Calculated properties

Crystal & Space group & System & Method & Remark & Result \\
\hline
alpha-quartz germania & P3$_1$21, #152 & Mo in an interstitial position & r²SCAN with HSE06 band edges & a lower state may be missing; less sure for a partly filled d or f shell; an unsure finite-size correction; a charge may not be stable; the host's gap may be too narrow & E(3+/2+) - E$_{VBM}$ 2.95 eV; E$_{CBM}$ - E(3+/2+) 2.53 eV; E$_{CBM}$ - E(2+/1+) 2.37 eV \\
tetragonal titanium trialuminide & I4/mmm, #139 & isolated [100] wire in vacuum, 1.29 nm in diameter,, tI8 D0₂₂ lattice, 32 atoms per period along the axis, as Al$_{24}$Ti$_8$ & RPBE on rescaled r²SCAN geometries & - & N(E$_F$) 0.672 states/(eV atom) \\
amorphous indium gallium magnesium oxide (In:Ga:Mg = 1:1:1 in atomic ratio) with interstitial hydrogen & - & Δμ = 0 relative to ½H$_2$, E$_F$ = CBM, sample 6 with 154 atoms & r2SCAN & a learned potential made the glass; not checked against measurements; includes a lasting rearrangement of the glass & defect formation energy at the lowest-energy site (q = -1, OH beside two trapped electrons) -0.34 eV \\
amorphous InGaO_x (In/Ga = 1/5) & - & O atom (bonded to 2 Ga; 2.85 Å from the defect) at an O vacancy holding one H (charge -1; as H on metal; the missing O was bonded to 3 Ga; nearest metals Ga at 1.8 Å, Ga at 1.8 Å, Ga at 2.0 Å, Ga at 3.3 Å and Ga at 3.6 Å) & r2SCAN & not checked against measurements; a learned potential made the glass; metals trap two of the electrons, and in HSE06 such forms are almost never as stable as charge +1; without the cell's charged background, about 0.2 eV higher per unit of positive charge; with the core hole its sign may differ & initial-state O 1s binding energy relative to the average for oxygen in the defect-free film -0.71 eV; initial-state chemical shift of the O 1s XPS binding energy from the same atom's defect-free value 0.08 eV \\
tetragonal STO & - & Tc substituting for Ti, charge 0, spin 3/2, about C1 symmetry, nucleus: O with 1 Tc at 1.97 Å, 1 Ti at 1.99 Å and 3 Sr at 2.65 to 2.77 Å, 1.97 Å from the atom with the most spin & HSE06 & some of the distortion may be the host's own & ¹⁷O isotropic hyperfine coupling constant -0.64 MHz; ¹⁷O anisotropic HFCC A$_{aniso}$ (A∥ = A$_{iso}$ + 2A_aniso) 3.02 MHz; quadrupolar coupling constant χ of oxygen-17 -3.08 MHz; asymmetry parameter η 0.04; atomic spin population (Voronoi partitioning) 0.111 electrons; local s-channel spin population (PAW-sphere projection) 0.001 electrons \\
reaction MoCp2* → Mo(cyclo[CCHCHCHCH])(Cp)* + H* on Si-terminated hexagonal MoSi2(10-11) & - & - & harmonic transition-state theory on RPBE//rev-vdW-DF2 & a lower path, on which other bonds change too, may exist; a much lower path may exist & 300 °C reverse rate constant per site at unit coverages, log10(k/s⁻¹) -3.4 \\
bare Cu(100) surface & - & surface Cu atom (bonded to 8 Cu, and to N of the adsorbate; 0.2 Å above the adsorbate-free surface's top heavy atom; one of 3 alike) beside the adsorbed product of the step N2H4 → NHNH2* + H* (N2H4 dissociates at a bond to H), coverage = 0.99/nm2 & r²SCAN ΔSCF on r²SCAN+rVV10 geometries & the product may have lower forms & Cu 2p3/2 binding energy (referenced to the Fermi level, calibrated to one measured line) 932.49 eV; Cu 2p3/2 CLS relative to the substrate component -0.31 eV; initial-state term of ΔE$_B$(Cu 2p3/2) relative to the substrate line -0.33 eV; Cu 2p3/2 XPS shift due to final-state effects, measured from the substrate's own peak 0.02 eV \\
tetragonal AlGaSb$_2$ & P$\bar{4}$m2, #115 & Re substituting for Al, chemically ordered alloy & DD-RSH-CAM & - & d$_{NN}$(Re–Sb) at q = +1 2.58 Å; off-center displacement of Re (charge state +1) 0.06 Å; d$_{NN}$(Re–Sb) at q = 0 2.57 Å; off-center displacement of Re (charge state 0) 0.03 Å; d$_{NN}$(Re–Sb) at q = -1 2.56 Å; off-center displacement of Re (charge state -1) 0.11 Å \\
CH$_2$C(CH)CH$_2$* → CH$_2$C(C)CH$_2$* + H* on Al/Cu-terminated η2-CuAl(001) (axes b < c < a) & - & - & rev-vdW-DF2 & this method missed its lab check & reaction barrier measured from the adsorbed reactant 1.47 eV \\
MgZn3Se4 & P-43m & Re on Zn's site, an ordered alloy & HSE06 & a charge may not be stable & max. stable charge state q 3 e \\
heavily doped GaP (F-43m) with 3.12% substitution of Ga by Sc ([Sc] = 7.7×10²⁰ cm⁻³) & - & periodic dopants in the neutral charge state, lattice vectors of the r2SCAN-relaxed undoped host, spin-orbit effects omitted & TASK on r²SCAN geometries & not checked against measurements & doping-induced shift of the lowest level of the split conduction band edge -0.175 eV; unfolded spectral weight of the lowest component of the split conduction band minimum 57 %; conduction band edge shift ΔE$_c$ on doping (second-lowest split level) 0.117 eV; unfolded spectral weight of the second-lowest component of the split conduction band minimum 22 %; change in energy on doping of the third-lowest component of the split conduction band edge 0.282 eV; spectral weight of the third-lowest level into which the conduction band edge splits 7 % \\
hydroxylated α-Al2O3(1-102), with 4.1 terminal OH and 4.1 bridging OH per nm² & - & C atom (in C5H7O2; bonded to 3 H and C; one of 2 alike) of reacted acetylacetone (enol) (split into C5H7O2 (on Al) and H (on O)), coverage 0.82 per nm² & PBEsol ΔSCF on r²SCAN+rVV10 geometries & other products may be lower & C 1s binding energy (referenced to the vacuum level of the adsorbate-free surface, calibrated to one measured line) 290.11 eV \\
B4 zinc oxide & - & Li–Cu complex (Li$_{\mathrm{i}}$–Cu$_{\mathrm{Zn}}$), charge +1, spin 1/2, about C1 symmetry, nucleus: O with 1 Cu at 1.89 Å and 3 Zn at 1.98 to 2.04 Å, 1.89 Å from the atom with the most spin & r²SCAN on HSE06 geometries & - & quadrupolar coupling constant χ of oxygen-17 -1.81 MHz; atomic spin population (Voronoi partitioning) 0.097 electrons \\
single Al atom adsorbed on Ir(111) at a biaxial strain of −1.5% & - & - & transition-state theory on RPBE with r²SCAN+rVV10's prefactor & not checked against measurements & jump rate per path along the easiest diffusion direction at 25 °C 3.2e+09 s⁻¹; jump rate per path along the easiest diffusion direction at 100 °C 1.4e+10 s⁻¹; jump rate per path along the easiest diffusion direction at 250 °C 7.1e+10 s⁻¹; jump rate per path along the easiest diffusion direction at 400 °C 1.8e+11 s⁻¹ \\
HZO & Pc, #7 & Y–C complex (Y$_{\mathrm{Hf}}$–C$_{\mathrm{O}}$), polar orthorhombic phase, Hf and Zr in alternate (001) planes, charge 0, spin 1/2, on the O site with 2 Hf and 2 Zr at a mean 2.19 Å, about C1 symmetry, nucleus: O with 2 Zr at 2.03 to 2.17 Å and 1 Hf at 2.11 Å, 2.69 Å from the atom with the most spin & DD-PBE0 on HSE06 geometries & this charge is never the stable one & ¹⁷O isotropic hyperfine coupling constant -11.7 MHz; ¹⁷O anisotropic HFCC A$_{aniso}$ (A∥ = A$_{iso}$ + 2A_aniso) -5.18 MHz; quadrupolar coupling constant χ of oxygen-17 1.40 MHz; atomic spin population (Voronoi partitioning) 0.036 electrons \\
hydroxylated m-ZrO$_2$(001) (7.5 bridging OH nm⁻²) & - & reaction O-H* + O-Zr(C5H5)(NMe2)2* → (O)2Zr(C5H5)(NMe2)* + HNMe2 (later ligand exchange; following O-H* + ZrCp(NMe2)3 → O-Zr(C5H5)(NMe2)2* + HNMe2; the grafted Zr is bonded to two O and one OH of the surface), simulation box cross-sectional area: 1.07 nm2 & HSE06-D3(BJ)//r²SCAN+rVV10 & - & calculated initial band gap E$_g$ of the thin slab with its surface states 4.01 eV; slab HOMO energy vs. vacuum before reaction -5.85 eV; lowest unoccupied orbital energy of the unreacted slab on the vacuum scale -1.84 eV; calculated thin-slab band gap with surface states for the product surface after any gaseous product has desorbed 4.14 eV; vacuum-aligned highest occupied eigenvalue of the slab in the final state without any gas-phase product -5.95 eV; position of the reacted slab's lowest empty electronic state relative to E$_{vac}$ after release of any product gas -1.81 eV \\